Simulation summary

* gaseous RhF2Cl⁻, doublet, anion of: chlorodifluororhodium: ωB97X-D3(BJ) (remark: a ground state's spin is unsure) Rh-F distance (center to ligand) 1.921 Å, Rh-Cl distance 2.268 Å, Cl-Rh-F angle 95 degrees, F-Rh-F angle 170 degrees